| compound | symmetry | system | theory | remark | surface formation energy [J/m²] |
|---|---|---|---|---|---|
| Tl2In2Se3(11-1) slab | P21/c | - | r2SCAN+rVV10 | perhaps lowered by a distortion | 0.5 |
| ScNiBe2(10-11) slab | R-3m | NM calculation | DFT (r2SCAN) | - | 1.9 |
| Fe9Si(210) slab | P4/mmm | - | DFT (r2SCAN) | - | 2.4 |
| NbMnSi | P-62m | (10-11) surface | DFT (r2SCAN) | - | 2.5 |